Formula & Space group & System & Theory & Result \\
\hline
Mo6ZnSi & Pm-3, No. 200 & - & PET-MAD-S 1.6 (machine-learned potential) & enthalpy of formation -0.2 eV atom⁻¹ \\
Si3Ge2Sn & I-4m2, No. 119 & +2.4% [001] uniaxial strain & r2SCAN & strain-induced change in total energy 4.263 meV atom⁻¹; axial stress under uniaxial loading (tensile positive) 2.583 GPa \\
Ti2Cr & Cmcm, No. 63 & - & HSE06 & cell volume per atom 15 Å³ per atom \\
Hf2ZrRh & P4/mmm, No. 123 & +0.8% [110] uniaxial strain & PBEsol & mean density of states in a window of roughly ±0.2 eV centred on EF 0.903 states/eV per atom; mean carrier speed at the Fermi energy 3.574 10⁵ m/s; strain-induced change in total energy 0.512 meV atom⁻¹; axial stress under uniaxial loading (tensile positive) 1.073 GPa \\